alpha-gallium(III) nitride, N vacancy (V_N), charge 0, spin 1/2, about Cs symmetry, nucleus: Ga with 3 N at 1.95 to 2.00 Å, 3.16 Å from the atom with the most spin, mean of 2 alike by PBEsol on HSE06 geometries => e²qQ/h for ⁶⁹Ga 25.8 MHz, spin density integrated over the atom's Voronoi cell 0.129 electrons